DFT results

r2SCAN meta-GGA gives K₂SnHfTeSe₃ (#6) a crystal density of 5.127 g/cm^3, a ⟨d_NN⟩ of 2.882 Å, a unit-cell edge length a of 7.522 Å, a b of 4.177 Å, a c lattice constant of 8.015 Å and a β (conventional cell) of 107.9 °.